compound & space group & system & method & result \\
\hline
PtRuTiSi₂ & I4̄m2 & constrained to the ZrRuPtSi₂ lattice & r²SCAN & D(E) averaged from about 0.2 eV below to about 0.2 eV above EF 0.518 states/eV per atom; directionally averaged bare plasma frequency 4.272 eV; ab-plane unscreened plasma frequency 3.730 eV; c-axis Drude plasma frequency 5.189 eV; ⟨ρλ⟩ (orientational average) 12.97 10⁻¹⁶ Ω m²; ρλ figure of merit for basal-plane transport 16.05 10⁻¹⁶ Ω m² \\
AlV₂C MAX phase & - & - & GGA-PBEsol & D(E) averaged from about 0.2 eV below to about 0.2 eV above EF 0.547 states/eV per atom \\
CuAl2-type In₂Ag & - & (001) in-plane biaxial strain of +1%, no out-of-plane cell relaxation & AM05 & D(E) averaged from about 0.2 eV below to about 0.2 eV above EF 0.402 states/eV per atom \\
cubic Laves phase Pt₂La & - & - & GGA-PBE & D(E) averaged from about 0.2 eV below to about 0.2 eV above EF 0.384 states/eV per atom \\